Simulation summary

formula  space group  case  functional  result
Ca3NdTbTe3Se2  R3m  -  r²SCAN  bulk modulus 52 GPa
NH$_{4}$Na$_{2}$Tl$_{3}$Be$_{2}$InAlF$_{14}$  P1, triclinic  -  r²SCAN  bulk modulus 32 GPa
CoS  P63mc  -  r²SCAN  shear modulus 33 GPa; Young's modulus 86 GPa
Zn3GaAl3  R-3  spin-orbit: if heavy  anisotropic Eliashberg theory in r2SCAN  superconducting temperature by anisotropic Eliashberg theory in r2SCAN, with any correction for spin-orbit coupling 2.2 K
BiGeSe$_{3}$  R$\bar{3}$, rhombohedral  (0001) slab  r2SCAN+rVV10  ionization energy 5.71 eV
Na3GaF6  Ia-3  -  HSE06  formation energy -2.88 eV per atom
SnAl$_{4}$Te$_{4}$  Pa$\bar{3}$, cubic  (100) slab  r²SCAN  ionization energy 5.16 eV
Cu$_{2}$AgNaO$_{4}$  P$\bar{1}$, triclinic  -  r2SCAN+U  largest atomic moment 0.64 μB; magnetisation 0.00 T; lead of parallel spins over the best other order -24 meV per magnetic atom
Mg4GaB4N  P-3m1  spin-orbit: if heavy  phonons alone in r2SCAN, at 300 K  phonon-limited resistivity at 300 K 39.43 μΩ cm; mean free path of electrons at 300 K in r2SCAN, with any correction for spin-orbit coupling 4.0 nm
CuK$_{5}$O$_{4}$  P2$_{1}$/c, monoclinic  (10$\bar{1}$) slab  r2SCAN+U  surface energy 0.46 J/m²
Cu$_{2}$SCl  P$\bar{3}$m1, trigonal  -  r²SCAN  density 4.33 g/cm³; energy above competing phases -9 meV/atom; cohesive energy 3.48 eV/atom; states at Fermi level 0.66 per eV per atom
KrF$_{2}$  I4/mmm, tetragonal  -  PBE0  volume 22.0 Å³ per atom
Sn$_{6}$ON$_{7}$  R3m, rhombohedral  -  r²SCAN  least plasma energy over polarisations 2.88 eV; ratio of the second-greatest to the greatest of the three principal plasma energies 0.93; share of sunlight that a flat surface absorbs 73 %; transmittance of daylight through a film 10 nm thick 87 %; plasmonic quality −ε1/ε2 at 633 nm 0.00; reflectance at 633 nm 15 %
ZrSn2O6  P-31m  -  r²SCAN  magnetic moment 0.00 μB per atom
GaFe$_{7}$Te$_{8}$  C2, monoclinic  -  r²SCAN  theoretical band gap 0.27 eV
LiCo4AlO8  F-43m  temperature: 300, mass of: Li, mass: 65.0  Boltzmann equation in r2SCAN+U, with Li's mass set to 65  mean lattice thermal conductivity at 300 K by the Boltzmann equation in r2SCAN+U, with one element's mass changed 43.54 W/(m K); lattice thermal conductivity in its best direction at 300 K by the Boltzmann equation in r2SCAN+U, with one element's mass changed 43.54 W/(m K); lattice thermal conductivity in its worst direction at 300 K by the Boltzmann equation in r2SCAN+U, with one element's mass changed 43.54 W/(m K); ratio of the best direction's lattice thermal conductivity to the worst's at 300 K by the Boltzmann equation in r2SCAN+U, with one element's mass changed 1.00; mean lattice thermal conductivity with one isotope of each element at 300 K by the Boltzmann equation in r2SCAN+U, with one element's mass changed 46.97 W/(m K); mean width of the phonons, as a share of their frequency, at 300 K by the Boltzmann equation in r2SCAN+U, with one element's mass changed 0.29 %
IrCuTe$_{2}$  P$\bar{3}$m1, trigonal  -  phonons alone in PBEsol, at 300 K  mean free path of electrons at 300 K 11.3 nm
Al$_{4}$ZnCdO$_{8}$  F$\bar{4}$3m, cubic  (100) slab  r²SCAN  surface energy 1.50 J/m²
Ga$_{2}$GeTe$_{2}$  R3m, rhombohedral  -  HSE06+D3  theoretical band gap 0.67 eV
YAlS3  Pnma  -  r2SCAN+rVV10  shear modulus 45 GPa; Young's modulus 117 GPa
Ir$_{3}$HfH  P4/mmm, tetragonal  -  r²SCAN  density 19.78 g/cm³; energy above competing phases 83 meV/atom; cohesive energy 6.61 eV/atom; states at Fermi level 0.26 per eV per atom
Nd$_{2}$Ca$_{2}$TeSe$_{3}$  I4/mmm, tetragonal  -  r²SCAN  contrast of the reflectance between polarisations at 633 nm 2 points; mean ε2 of the transitions between bands from 800 to 2500 nm 0.4; mean absorption of a small sphere in water from 700 to 1350 nm 33.2 μm² per μm³; mean absorption of a small sphere in water from 400 to 700 nm 7.6 μm² per μm³
Zr3BeAlC4  R3m  -  r2SCAN+rVV10  magnetic moment 0.00 μB per atom
Ga$_{3}$Mg$_{8}$BaK$_{3}$F$_{24}$  Pm$\bar{3}$m, cubic  (110) slab  r²SCAN  surface energy 0.66 J/m²